{"formula": "rock-salt InN", "xc": "r2SCAN+rVV10", "net moment [μB/atom]": 0.00}
{"formula": "Lu3SbS6", "sg": "#146", "xc": "r2SCAN+rVV10", "net moment [μB/atom]": 0.00}
{"formula": "ThB", "sg": "#225", "xc": "r2SCAN+rVV10", "net moment [μB/atom]": 0.00}
{"formula": "Y4Mg4H", "sg": "#123", "xc": "r2SCAN meta-GGA", "net moment [μB/atom]": 0.00}
{"formula": "Tl3SbS3", "sg": "#160", "xc": "r2SCAN+rVV10", "net moment [μB/atom]": 0.00}
{"formula": "ThPd2Ge2", "sg": "#139", "xc": "r2SCAN meta-GGA", "net moment [μB/atom]": 0.00}
{"formula": "ZrSn3O8", "sg": "P2", "xc": "DFT (PBEsol)", "net moment [μB/atom]": 0.00}
{"formula": "SrIr3B", "sg": "#221", "xc": "r2SCAN+rVV10", "net moment [μB/atom]": 0.00}
{"formula": "Tl2CuRhCl6", "sg": "#146", "xc": "r2SCAN+rVV10", "net moment [μB/atom]": 0.00}
{"formula": "BeIn2S4", "sg": "#11", "xc": "r2SCAN+rVV10", "net moment [μB/atom]": 0.00}
{"formula": "C15b ZrNi5", "xc": "DFT (PBE)", "net moment [μB/atom]": 0.10}
{"formula": "YCo3B2", "sg": "#191", "xc": "r2SCAN meta-GGA", "net moment [μB/atom]": 0.00}
{"formula": "La2ThBi3", "sg": "Immm", "xc": "r2SCAN+rVV10", "net moment [μB/atom]": 0.00}
{"formula": "LiBiZrF8", "sg": "#82", "xc": "r2SCAN meta-GGA", "net moment [μB/atom]": 0.00}
{"formula": "ThAl4C4", "sg": "#87", "xc": "r2SCAN+rVV10", "net moment [μB/atom]": 0.00}
{"formula": "TiPt3", "sg": "I4/mmm", "xc": "DFT (PBE)", "net moment [μB/atom]": 0.00}